Formula & Space group & Case & Functional & Remark & Result \\
\hline
monoclinic hafnia & - & F in an interstitial position paired with H in an interstitial position, net spin moment: 1 μB for charge -1, 0 μB for charge -2, metastable defect configuration for charge -2 & DD-r²SCAN & one charge is never the lowest (negative U); the pair isn't bound at some charges & mass-weighted atomic displacement between the relaxed -1 and -2 charge states 2.24 amu^½ Å; max. atomic displacement, -1/-2 0.13 Å \\
silicon-I & - & Sn-vacancy complex, spin-polarized, total moment 2 μB at charge state 0 and 1 μB at charge state -1 & HISS & it has rearranged away from the named sites; the spin is unsure & mass-weighted atomic displacement between the relaxed 0 and -1 charge states 4.35 amu^½ Å; max. atomic displacement, 0/-1 0.38 Å \\
β-silicon nitride & - & N self-interstitial, net spin moment: 0 μB for charge -1, 1 μB for charge -2, metastable defect configuration for charge -1 & r²SCAN & one charge is never the lowest (negative U) & mass-weighted atomic displacement between the relaxed -1 and -2 charge states 2.13 amu^½ Å; max. atomic displacement, -1/-2 0.31 Å \\
alpha-quartz SiO2 & P3221 & vanadium (V, which isn't a vacancy) on Si's site, net spin 1 μB at charge 0 and 2 μB at charge -1 & HSE & - & mass-weighted atomic displacement between the relaxed 0 and -1 charge states 1.98 amu^½ Å; max. atomic displacement, 0/-1 0.14 Å \\
4H-silicon carbide & P63mc, #186 & Se substituting for C, C(h) site, total magnetization 0 μ_B (q = +2) and 1 μ_B (q = +1) & DD-r²SCAN & - & mass-weighted atomic displacement between the relaxed +2 and +1 charge states 1.51 amu^½ Å; max. atomic displacement, +2/+1 0.22 Å \\